Calculated properties

NiAlSi2 in P3m1, trigonal by DFT (r2SCAN) => magnetic moment per atom 0.00 μB per atom
BiHg2Cl5 in Pmc2_1, orthorhombic by DFT (r2SCAN) => magnetic moment per atom 0.00 μB per atom
Na4Cu2OTe2 in I4/mmm, tetragonal by DFT (r2SCAN) => magnetic moment per atom 0.00 μB per atom
BaCuGa in P-6m2, hexagonal by DFT (r2SCAN) => magnetic moment per atom 0.21 μB per atom
KTa2Se4 in Imm2, orthorhombic by DFT (r2SCAN) => magnetic moment per atom 0.00 μB per atom
ScAlGe in Cmcm, orthorhombic by DFT (PBEsol) => magnetic moment per atom 0.00 μB per atom
LiLa2O2(PO4) in P2/c, monoclinic by DFT (r2SCAN) => magnetic moment per atom 0.00 μB per atom
GeAs in R3m, rhombohedral by r2SCAN+rVV10 => magnetic moment per atom 0.00 μB per atom
NaBeF3 in P-1, triclinic by r2SCAN+rVV10 => magnetic moment per atom 0.00 μB per atom
RhGaAs in F-43m, cubic by DFT (r2SCAN) => magnetic moment per atom 0.00 μB per atom
SrHI in P4/nmm, tetragonal by r2SCAN+rVV10 => magnetic moment per atom 0.00 μB per atom
LaYSn6 in Fm-3m, cubic by DFT (r2SCAN) => magnetic moment per atom 0.00 μB per atom
Nb3B2S2 in P-6m2 by DFT (r2SCAN) => magnetic moment per atom 0.00 μB per atom
ReP3 in Pnma by DFT (r2SCAN) => magnetic moment per atom 0.00 μB per atom
InGeTe3 in R-3, rhombohedral by DFT (r2SCAN) => magnetic moment per atom 0.00 μB per atom
BaPt3Se4 in P4/m, tetragonal by DFT (r2SCAN) => magnetic moment per atom 0.00 μB per atom
Cs2GeO3 in Cmcm, orthorhombic by DFT (r2SCAN) => magnetic moment per atom 0.00 μB per atom
Ca2Cu6As5 in I4/mmm by DFT (r2SCAN) => magnetic moment per atom 0.00 μB per atom
ordered Rb0.5K1.5S3 in Cm, monoclinic by r2SCAN+rVV10 => magnetic moment per atom 0.00 μB per atom
BiGaSe3 in Cm, monoclinic by r2SCAN+rVV10 => magnetic moment per atom 0.00 μB per atom
Rb2NiCl6 in I4/mmm, tetragonal by r2SCAN+rVV10 => magnetic moment per atom 0.22 μB per atom
La(CN2)F in Cmcm, orthorhombic by DFT (r2SCAN) => magnetic moment per atom 0.00 μB per atom
BeAs2 in I4_122, tetragonal by r2SCAN+rVV10 => magnetic moment per atom 0.00 μB per atom
Ce3BC3 in P4/mmm, tetragonal by DFT (r2SCAN) => magnetic moment per atom 0.00 μB per atom